Calculated properties

According to HISS+SOC, Au1 Br1 I3 Tl1 [Cc] (remark: doubtful: it includes the strain energy of another functional's geometry) has an alloy formation enthalpy from the C2/m parent compounds AuTlBr4 and AuTlI4 of 0.628 meV atom⁻¹. According to r²SCAN, Al1 N2 Y1 [I-42d] has a computed band gap of 3.29 eV. According to r2SCAN+rVV10, Ca1 Ge1 P1 Pd2 [I4mm] has an E_form of -0.84 eV/atom. At the MS2 level, Al4NPAs2 [P-42m] (-2% biaxial strain in the (001) plane) shows an E_strain of 7.410 meV atom⁻¹ and a direction-averaged in-plane stress σip (positive for tension) of -3.287 GPa. According to optB88-vdW, In3GaNAs3 [P3m1] has a computed band gap of 0.00 eV. According to rVV10, Pt1 S1 Se3 V1 [Pm] has a mean atomic volume of 21.0 A^3/atom. At the PET-OMat-S (machine-learned potential) level, Mg1 Pb5 S1 Se5 [P2/m] (+4.5% biaxial strain in the (001) plane) shows an E_strain of 21.44 meV atom⁻¹ and a direction-averaged in-plane stress σip (positive for tension) of 2.608 GPa. At the evGW0@PBEsol level, bixbyite In2O3 [Ia-3] (-1.2% biaxial strain in the (001) plane) shows a computed band gap of 1.95 eV. As measured, unstrained In2O3 (cubic, Ia-3) has a band gap of 2.8 eV (direct). According to PBEsol, Er1 Mg2 [Fd-3m] has a mass density of 4.588 g/cm^3, an average nearest-neighbor distance ⟨dNN⟩ of 3.197 Å, a lattice parameter along the a axis of 8.550 Å and a mean distance d_avg of the 16 nearest atoms from the Er site of 3.584 Å. At the HSE03 level, La4 Sc1 [R-3m] (at 1 GPa) shows a computed band gap of 0.00 eV. According to PBEsol, Be2 Cd1 Se4 Te2 Zn3 [P1] has an incompressibility of 60 GPa. According to vdW-DF-cx, Ge4 Si3 Sn5 [P3m1] (remark: doubtful: it includes the strain energy of another functional's geometry) has an E_form of 0.14 eV/atom. According to SevenNet-l3i5 (machine-learned potential), Cd1 Hg4 S3 Te2 [Cm] has an incompressibility of 41 GPa. According to HSE06+D3(BJ), Ga3 I4 In1 Te4 [P1] has a mean atomic volume of 34.0 A^3/atom. According to r²SCAN, Rb2CaCdF6 [Fm-3m] has a me* of 0.54 mₑ. At the HSE06 level, As2 Co2 Zr1 [I4/mmm] shows a density of states within about 0.2 eV of the Fermi energy of 0.268 states/eV per atom, a spin polarization near the Fermi level of -22.56 % and a highest spin magnetic moment among all atomic sites of 0.977 μ_B.